First-principles data

Compound	Case	Theory	Remark	Binding energy (positive if bound) relative to interstitial F 5.1 Å into the amorphous Al2O3 (Fermi level at the VBM of amorphous Al2O3) [eV]	Binding energy (positive if bound) relative to interstitial F 5.1 Å into the amorphous Al2O3 (Fermi level at mid-gap of amorphous Al2O3) [eV]
oxygen-vacancy–fluorine complex near the interface of an amorphous Al2O3 film on amorphous SiO2	0.5 Å into the a-Al2O3 from interface 2	hybrid DFT (HSE06)	one site in one model; includes a wider rearrangement of the stack; a lower structure may be missing; not checked against measurements	1.96	1.96